{"compound": "orthorhombic TiSi", "space_group": "#65", "system": "+3.38% shear strain between [010] and [001]", "method": "PET-OMAD-S (machine-learned potential)", "energy difference ΔE with respect to the unstrained lattice [meV/atom]": 1.577, "shear stress component [GPa]": 1.080}
{"compound": "monoclinic ordered Sn0.5GeSi1.5N4", "space_group": "#6", "system": "-1% uniaxial strain along [001]", "method": "PET-OMat-S (machine-learned potential)", "energy difference ΔE with respect to the unstrained lattice [meV/atom]": 0.870, "axial stress under uniaxial loading (tensile positive) [GPa]": -2.228}
{"compound": "hexagonal CsMgCl3", "space_group": "P63/mmc", "system": "+1.5% uniaxial strain along [0001], other dimensions held", "method": "PET-MAD-S 1.6 (machine-learned potential)", "energy difference ΔE with respect to the unstrained lattice [meV/atom]": 1.139, "axial stress under uniaxial loading (tensile positive) [GPa]": 0.855}
{"compound": "trigonal Al3NSb2", "space_group": "#156", "system": "-3.6% biaxial strain in the (0001) plane, other dimensions held", "method": "PBEsol+D3(BJ)", "remark": "doubtful: it includes the strain energy of another functional's geometry", "energy difference ΔE with respect to the unstrained lattice [meV/atom]": -21.70}
{"compound": "cubic CoAl", "space_group": "#198", "system": "+3% biaxial strain in the (111) plane", "method": "PET-MAD-S 1.6 (machine-learned potential)", "energy difference ΔE with respect to the unstrained lattice [meV/atom]": 20.28, "mean biaxial stress (tension positive) [GPa]": 8.845}
{"compound": "rhombohedral ordered ZnSn0.5Ge0.5O3", "space_group": "#146", "system": "+0.75% biaxial strain in the (0001) plane", "method": "SevenNet-l3i5 (machine-learned potential)", "energy difference ΔE with respect to the unstrained lattice [meV/atom]": 1.383, "mean biaxial stress (tension positive) [GPa]": 2.701}
{"compound": "orthorhombic W2MoSi6", "space_group": "#21", "system": "+3% biaxial strain in the (001) plane, other dimensions held", "method": "PET-OMAD-S (machine-learned potential)", "energy difference ΔE with respect to the unstrained lattice [meV/atom]": 32.80, "mean biaxial stress (tension positive) [GPa]": 12.20}
{"compound": "trigonal TiMo3Fe8", "space_group": "#156", "system": "-1.5% uniaxial strain along [0001], other dimensions held", "method": "PET-OMat-S (machine-learned potential)", "energy difference ΔE with respect to the unstrained lattice [meV/atom]": 2.395, "axial stress under uniaxial loading (tensile positive) [GPa]": -4.268}
{"compound": "MoTe2", "system": "ultrathin sheet, +1.6% uniaxial strain in its plane, at right angles to a shortest lattice vector", "method": "Stillinger-Weber (force field)", "energy difference ΔE with respect to the unstrained lattice [meV/atom]": 2.337, "uniaxial stress as force per unit width (positive for tension) [N/m]": 1.265}
{"compound": "monoclinic ordered Mg0.5Zn0.5Se", "space_group": "#8", "system": "+1.2% uniaxial strain along [001]", "method": "PET-OMat-S (machine-learned potential)", "energy difference ΔE with respect to the unstrained lattice [meV/atom]": 0.628, "axial stress under uniaxial loading (tensile positive) [GPa]": 0.670}
{"compound": "CrVS4", "space_group": "P2/m", "system": "-4.5% biaxial strain in the (001) plane, other dimensions held", "method": "PBE+D3(BJ)", "remark": "doubtful", "energy difference ΔE with respect to the unstrained lattice [meV/atom]": 39.72}
{"compound": "Hf2Ti3N5", "space_group": "I4/mmm", "system": "+2.25% uniaxial strain along [100], other dimensions held", "method": "PET-MAD-S 1.6 (machine-learned potential)", "energy difference ΔE with respect to the unstrained lattice [meV/atom]": 6.685, "axial stress under uniaxial loading (tensile positive) [GPa]": 8.849}
{"compound": "trigonal Al3PAs2", "space_group": "#156", "system": "+1.5% biaxial strain in the (0001) plane, other dimensions held", "method": "r²SCAN", "energy difference ΔE with respect to the unstrained lattice [meV/atom]": 5.951, "mean biaxial stress (tension positive) [GPa]": 2.837}
{"compound": "orthorhombic CoWP", "space_group": "#62", "system": "+1% uniaxial strain along [010], other dimensions held", "method": "CHGNet 0.3.0 (machine-learned potential)", "remark": "doubtful: it relaxed to a cell whose proportions differ from the given one's by over 8%", "energy difference ΔE with respect to the unstrained lattice [meV/atom]": 0.736, "axial stress under uniaxial loading (tensile positive) [GPa]": 1.873}
{"compound": "monoclinic MnZnTe2", "space_group": "#8", "system": "+1.5% biaxial strain in the (010) plane", "method": "MACE-MPA-0 (machine-learned potential)", "energy difference ΔE with respect to the unstrained lattice [meV/atom]": 2.994, "mean biaxial stress (tension positive) [GPa]": 1.022}
{"compound": "monoclinic CoNiSb6", "space_group": "#12", "system": "+1% biaxial strain in the (001) plane", "method": "PBE", "energy difference ΔE with respect to the unstrained lattice [meV/atom]": 2.150, "mean biaxial stress (tension positive) [GPa]": 1.420}
{"compound": "low cristobalite (SiO2)", "system": "+2.4% uniaxial strain along [100]", "method": "PET-MAD-S 1.6+D3(BJ) (machine-learned potential)", "energy difference ΔE with respect to the unstrained lattice [meV/atom]": 1.523, "axial stress under uniaxial loading (tensile positive) [GPa]": 1.441}
{"compound": "hexagonal ordered W0.5Mo0.5Se2", "space_group": "#187", "system": "+3.6% shear strain between [1-100] and [11-20]", "method": "PBE+D3(BJ)", "energy difference ΔE with respect to the unstrained lattice [meV/atom]": 6.165, "shear stress component [GPa]": 2.767}
{"compound": "monoclinic FeCoW2O8", "space_group": "#3", "system": "+2% biaxial strain in the (001) plane", "method": "MACE-MPA-0 (machine-learned potential)", "energy difference ΔE with respect to the unstrained lattice [meV/atom]": 5.574, "mean biaxial stress (tension positive) [GPa]": 3.627}
{"compound": "monoclinic ordered CdScIn0.5Ga0.5O4", "space_group": "#12", "system": "-3% biaxial strain in the (010) plane, other dimensions held", "method": "PET-OMat-S (machine-learned potential)", "energy difference ΔE with respect to the unstrained lattice [meV/atom]": 24.94, "mean biaxial stress (tension positive) [GPa]": -10.55}
{"compound": "tetragonal Li2SrGeS4", "space_group": "#121", "system": "+1.6% biaxial strain in the (001) plane", "method": "PET-MAD-S 1.6 (machine-learned potential)", "energy difference ΔE with respect to the unstrained lattice [meV/atom]": 2.666, "mean biaxial stress (tension positive) [GPa]": 1.257}
{"compound": "In3AlO6", "space_group": "R3", "system": "-3.6% biaxial strain in the (0001) plane", "method": "PBEsol", "energy difference ΔE with respect to the unstrained lattice [meV/atom]": 36.72, "mean biaxial stress (tension positive) [GPa]": -14.53}
{"compound": "wurtzite InN", "space_group": "P63mc", "system": "+0.8% uniaxial strain along [0001]", "method": "SevenNet-0 (machine-learned potential)", "energy difference ΔE with respect to the unstrained lattice [meV/atom]": 0.487, "axial stress under uniaxial loading (tensile positive) [GPa]": 1.221}
{"compound": "In2AlGaO6", "space_group": "Cm", "system": "+1.6% biaxial strain in the (001) plane", "method": "PET-OMAD-S (machine-learned potential)", "energy difference ΔE with respect to the unstrained lattice [meV/atom]": 2.338, "mean biaxial stress (tension positive) [GPa]": 2.009}